Calculated properties

[a learned potential, on slabs that it relaxed and DFT didn't] perovskite gadolinium scandium oxide: mean surface energy of the equilibrium shape, from slabs that a learned potential relaxed and DFT didn't = 1.57 J/m², share of the equilibrium shape on its main form of face, from slabs that a learned potential relaxed and DFT didn't = 61 %, flatness of the equilibrium shape, from slabs that a learned potential relaxed and DFT didn't = 1.02, elongation of the equilibrium shape, from slabs that a learned potential relaxed and DFT didn't = 1.05, sphericity of the equilibrium shape, from slabs that a learned potential relaxed and DFT didn't = 0.93
[a learned potential, on slabs that it relaxed and DFT didn't] C3Ga2Ti4 (space group P-3m1): mean surface energy of the equilibrium shape, from slabs that a learned potential relaxed and DFT didn't = 1.56 J/m², share of the equilibrium shape on its main form of face, from slabs that a learned potential relaxed and DFT didn't = 54 %, flatness of the equilibrium shape, from slabs that a learned potential relaxed and DFT didn't = 1.69, elongation of the equilibrium shape, from slabs that a learned potential relaxed and DFT didn't = 1, sphericity of the equilibrium shape, from slabs that a learned potential relaxed and DFT didn't = 0.82
[a learned potential, on slabs that it relaxed and DFT didn't] CsCuSnS3 (space group P-4m2): mean surface energy of the equilibrium shape, from slabs that a learned potential relaxed and DFT didn't = 0.26 J/m², share of the equilibrium shape on its main form of face, from slabs that a learned potential relaxed and DFT didn't = 59 %, flatness of the equilibrium shape, from slabs that a learned potential relaxed and DFT didn't = 3.25, elongation of the equilibrium shape, from slabs that a learned potential relaxed and DFT didn't = 1, sphericity of the equilibrium shape, from slabs that a learned potential relaxed and DFT didn't = 0.74
[a learned potential, on slabs that it relaxed and DFT didn't] CsIn2Te4 (space group I422): mean surface energy of the equilibrium shape, from slabs that a learned potential relaxed and DFT didn't = 0.10 J/m², share of the equilibrium shape on its main form of face, from slabs that a learned potential relaxed and DFT didn't = 98 %, flatness of the equilibrium shape, from slabs that a learned potential relaxed and DFT didn't = 1, elongation of the equilibrium shape, from slabs that a learned potential relaxed and DFT didn't = 1.7, sphericity of the equilibrium shape, from slabs that a learned potential relaxed and DFT didn't = 0.80
[a learned potential, on slabs that it relaxed and DFT didn't] ZnGa2SnAs4 (space group I-42m): mean surface energy of the equilibrium shape, from slabs that a learned potential relaxed and DFT didn't = 0.86 J/m², share of the equilibrium shape on its main form of face, from slabs that a learned potential relaxed and DFT didn't = 51 %, flatness of the equilibrium shape, from slabs that a learned potential relaxed and DFT didn't = 1.02, elongation of the equilibrium shape, from slabs that a learned potential relaxed and DFT didn't = 1, sphericity of the equilibrium shape, from slabs that a learned potential relaxed and DFT didn't = 0.93
[a learned potential, on slabs that it relaxed and DFT didn't] copper indium selenide (space group C2/c): mean surface energy of the equilibrium shape, from slabs that a learned potential relaxed and DFT didn't = 0.31 J/m², share of the equilibrium shape on its main form of face, from slabs that a learned potential relaxed and DFT didn't = 55 %, flatness of the equilibrium shape, from slabs that a learned potential relaxed and DFT didn't = 2.51, elongation of the equilibrium shape, from slabs that a learned potential relaxed and DFT didn't = 1.03, sphericity of the equilibrium shape, from slabs that a learned potential relaxed and DFT didn't = 0.78
[a learned potential, on slabs that it relaxed and DFT didn't] Bi2CuHf2 (space group I4/mmm): mean surface energy of the equilibrium shape, from slabs that a learned potential relaxed and DFT didn't = 0.44 J/m², share of the equilibrium shape on its main form of face, from slabs that a learned potential relaxed and DFT didn't = 59 %, flatness of the equilibrium shape, from slabs that a learned potential relaxed and DFT didn't = 3.24, elongation of the equilibrium shape, from slabs that a learned potential relaxed and DFT didn't = 1, sphericity of the equilibrium shape, from slabs that a learned potential relaxed and DFT didn't = 0.73
[a learned potential, on slabs that it relaxed and DFT didn't] Ge2MgNd2 (space group P4/mbm), face: (0 0 1): mean surface energy of the equilibrium shape, from slabs that a learned potential relaxed and DFT didn't = 1.32 J/m², share of the equilibrium shape on its main form of face, from slabs that a learned potential relaxed and DFT didn't = 39 %, flatness of the equilibrium shape, from slabs that a learned potential relaxed and DFT didn't = 1, elongation of the equilibrium shape, from slabs that a learned potential relaxed and DFT didn't = 1.11, sphericity of the equilibrium shape, from slabs that a learned potential relaxed and DFT didn't = 0.96, share of the equilibrium shape on {001}, from slabs that a learned potential relaxed and DFT didn't = 1 %
[a learned potential, on slabs that it relaxed and DFT didn't] germanium oxide (space group P2/m): mean surface energy of the equilibrium shape, from slabs that a learned potential relaxed and DFT didn't = 1.24 J/m², share of the equilibrium shape on its main form of face, from slabs that a learned potential relaxed and DFT didn't = 31 %, flatness of the equilibrium shape, from slabs that a learned potential relaxed and DFT didn't = 1.05, elongation of the equilibrium shape, from slabs that a learned potential relaxed and DFT didn't = 1.88, sphericity of the equilibrium shape, from slabs that a learned potential relaxed and DFT didn't = 0.86
[a learned potential, on slabs that it relaxed and DFT didn't] K2Ti4O9 (space group C2/m): mean surface energy of the equilibrium shape, from slabs that a learned potential relaxed and DFT didn't = 0.63 J/m², share of the equilibrium shape on its main form of face, from slabs that a learned potential relaxed and DFT didn't = 43 %, flatness of the equilibrium shape, from slabs that a learned potential relaxed and DFT didn't = 1.63, elongation of the equilibrium shape, from slabs that a learned potential relaxed and DFT didn't = 1.3, sphericity of the equilibrium shape, from slabs that a learned potential relaxed and DFT didn't = 0.80
[a learned potential, on slabs that it relaxed and DFT didn't] BaNi4O8 (space group R-3m): mean surface energy of the equilibrium shape, from slabs that a learned potential relaxed and DFT didn't = 0.88 J/m², share of the equilibrium shape on its main form of face, from slabs that a learned potential relaxed and DFT didn't = 58 %, flatness of the equilibrium shape, from slabs that a learned potential relaxed and DFT didn't = 1.15, elongation of the equilibrium shape, from slabs that a learned potential relaxed and DFT didn't = 1, sphericity of the equilibrium shape, from slabs that a learned potential relaxed and DFT didn't = 0.90
[a learned potential, on slabs that it relaxed and DFT didn't] Co11Ga3La6 (space group I-42m): mean surface energy of the equilibrium shape, from slabs that a learned potential relaxed and DFT didn't = 1.38 J/m², share of the equilibrium shape on its main form of face, from slabs that a learned potential relaxed and DFT didn't = 29 %, flatness of the equilibrium shape, from slabs that a learned potential relaxed and DFT didn't = 1.38, elongation of the equilibrium shape, from slabs that a learned potential relaxed and DFT didn't = 1, sphericity of the equilibrium shape, from slabs that a learned potential relaxed and DFT didn't = 0.94